Formula, Symmetry, Method, Remark, Result
monoclinic CoMnF4, P2/m, r2SCAN+U, the magnetic order is undecided, largest atomic moment 4.24 μB; magnetisation 0.32 T; lead of parallel spins over the best other order -11 meV per magnetic atom
rhombohedral LuAuS2, R-3m, r²SCAN, -, magnetic moment 0.00 μB/atom
AsHF6, Cm, r2SCAN+D4, -, density 3.23 g/cm³
orthorhombic Ta4Cu5Al3, Amm2, GGA-PBE, -, volume 14.4 Å³/atom